CH$_3$CH$_2$OH* → CH$_3$CH$_2$O* + H*, Ru(0001), 1.9 chd nm⁻² precoverage, 1.59 nm² cell, chd: 1,3-cyclohexadiene / harmonic transition-state theory on optB88-vdW//rev-vdW-DF2 (remark: the same calculation in rev-vdW-DF2 missed its lab check on clean surfaces' barriers; any barrier to entering the layer is left out) / log10 of the reaction probability per collision from the gas (300 °C, if the layer doesn't block it) -0.6